DFT results

The (31-1) surface plane of Pd6Ag3Ge (palladium silver germanide) (space group P21/m) was studied in RPBE (remark: on (31−1), next to Ag and Pd), where its RPBE energy of O2 fragments coadsorbed on neighboring sites equals -0.88 eV.